| Crystal | Symmetry | Case | Functional | Remark | Result |
|---|---|---|---|---|---|
| gaseous Re(OH)4 | - | name: tetrahydroxorhenium | B2GP-PLYP-D3(BJ)//ωB97X-D3(BJ) | - | ΔE_el(doublet → quartet) 0.35 eV |
| MoSi2 | I4/mmm, tetragonal | N substituting for Si at the (110) stacking fault, with a shift of 1/4[1-11] | RPBE on r2SCAN geometries | not checked against measurements; a lower structure may be missing | segregation energy at the site closest to the fault plane (negative = bound) 0.020 eV; segregation energy at the lowest-energy site near the fault (negative = bound) -0.270 eV |
| (101) surface of α-cristobalite SiO2 with a single-silanol density of 4.9 nm⁻² | - | C atom (in C12H34N4Zr; bonded to 3 H and C; C-C 1.52 Å) of reacted Zr(NEtMe)4 (turned into C12H34N4Zr (with H2 from the slab, on O)), coverage 0.61 per nm² | HSE06 ΔSCF on r2SCAN+rVV10 geometries | its lab check passed, but had no case like this; other products may be lower | binding energy E_b of the carbon 1s level with respect to the vacuum level of the surface without adsorbates (calibrated to one measured line) 290.67 eV |
| the reaction MoOCl4(g) + 3/2 N2H4(g) → Mo(s) + 3/2 N2(g) + 4 HCl(g) + H2O(g) | - | - | ωB97M-V with measured sublimation enthalpies | this method missed its lab check | heat of reaction at 298 K (ΔH) -2.42 eV |
| ZrN | Fm-3m | Co on Zr's site, rich limits set by the pure elements or spontaneous vacancies, ignoring other compounds | PBEsol on r2SCAN geometries | not checked against measurements | dissolution energy of Co from bulk Co (Zr-rich) 4.04 eV; dissolution energy of Co from bulk Co (N-rich) 1.07 eV |
| the aqueous reaction H3PO4 + SiF3(OH) → H2O + SiF3(OP(O)(OH)2) | - | undissociated molecules at 1 mol/L in pure water, no explicit solvent | ωB97M-V/SMD//B3LYP-D4 | checked against only a few measurements | G(products) − G(reactants) at 25 °C 24.4 kJ mol⁻¹; electronic energy difference ΔE_el (products minus reactants) 8.3 kJ mol⁻¹ |
| tetragonal (P42/nmc) ZrO2 with Gd on 6.25% of the cation sites, Ce on 3.12% of the cation sites and compensating vacancies on 1.56% of the O sites | - | stress-free, one quasi-random Zr29Gd2CeO63 cell | DFT-HSE06 | not checked against measurements; 4f levels left out | calculated energy gap (counting any defect levels) 4.15 eV |
| perovskite polymorph of SrTiO3 | - | (111) film clamped to the lattice of SrMoO3, space group Cc | r2SCAN+rVV10 | not checked against measurements; functionals give different space groups | average Sr–ligand bond length 2.759 angstrom; smallest nearest-neighbor distance around Sr 2.627 angstrom; effective CN of Sr atoms 11.5; maximum displacement of strontium atoms from their ideal sites 0.10 angstrom; average Ti–ligand bond length 1.952 angstrom; smallest nearest-neighbor distance around Ti 1.884 angstrom |
| amorphous Si3N4 with 4.3 NH2 and 4.3 NH per nm² | - | etch step (*N)2SiF2 + HF(g) + NH3(g) → (*N)SiF3 + *NH + NH3(g) (HF breaking the Si-N back bond, with NH3 as the proton's relay; once the site has reacted with 1 HF), at the Si that starts bonded to F at 1.59, F at 1.61, N at 1.73 and N at 1.75 Å, whose 1.75 Å bond breaks, 1.16 nm² cell | rev-vdW-DF2//r2SCAN+rVV10 | not checked against measurements; its edge-sharing tetrahedra may be unusually reactive; one patch of a glass that a learned potential made; one site of one small amorphous model; the surface is metastable, as it has a lower form | reaction energy from separated reactants to separated products -1.26 eV; energy of the adsorbed products relative to the separated reactants -1.69 eV; energy required to desorb the volatile reaction product 0.42 eV |
| HfCp2Me2 adsorbed on TiN(111), with a full layer of NH in the places of the next N | - | coverage 1.08 per nm², intact | r2SCAN+rVV10 | not checked against measurements; an idealized termination | adsorption energy (negative if bound) -0.79 eV |
| the C54 TiSi2(001) / 7.7 Cl atoms per nm² / bcc Mo(110) junction | - | listed from the bottom up, matched at 4:11 surface cells, strained by up to 2%, each crystal's close-packed rows turned from the last one's by 13°, with a the shortest axis and c the longest | RPBE | the same calculation in r2SCAN missed its lab check; an idealized interface; the parted faces rebuild; a lower structure may exist | W_sep (weakest cleavage plane) 0.40 J m-2 |
| bare tetragonal W2N(001), of the β-Mo2N type | - | reaction H2 → H* + H* (with one H going to the surface's N), 1.46 nm² cell | optB88-vdW//r2SCAN+rVV10 | not checked against measurements; its electronic state is in doubt; the slab has a lower form | ΔE_r for forming the adsorbed products from the non-interacting reactants, with the surface annealed -0.29 eV |
| gas-phase dissociative electron attachment e⁻ + Ga(NMe2) → Ga⁻ + NMe2 | - | - | CCSD(T)//ωB97X-D3(BJ) | not checked against measurements; an atom's spin-orbit lowering may be too small | thermochemical threshold at 0 K 2.93 eV |
| gaseous SiH(SMe) | - | name: hydrido(methanethiolato)silicon | ωB97M-V//ωB97X-D3(BJ) | not checked against measurements | AEA 0.61 eV |
| gallium zinc oxide (amorphous, 1 Ga per 2 Zn) | - | O atom (bonded to 1 Ga and 3 Zn; 2.91 Å from the defect) at interstitial H (charge +1; as a hydroxyl; nearest metals Zn at 2.5 Å, Zn at 2.5 Å, Zn at 2.7 Å, Zn at 2.9 Å and Zn at 3.2 Å) | DFT-r2SCAN | not checked against measurements; a learned potential made the glass; includes a lasting rearrangement of the glass; without the cell's charged background, about 0.2 eV higher per unit of positive charge; with the core hole its sign may differ | initial-state O 1s core-level binding energy shift relative to the O average in the defect-free film 0.15 eV; initial-state oxygen 1s core-electron binding energy minus that of the same atom without the defect -0.03 eV |
| second transition state in the aqueous cleavage of the Si-O bond of Si(OH)3-OB(OH)3⁻ (a cluster model of borosilicate glass) by HF with H3O⁺ | - | 3 further explicit waters, etchant at 1 mol/L, its parts already together, associative path; at this point: H transfer | B3LYP-D4/C-PCM | - | r(Si–O_leaving) 1.626 angstrom; imaginary-mode frequency ν_i (magnitude) 436 cm-1 |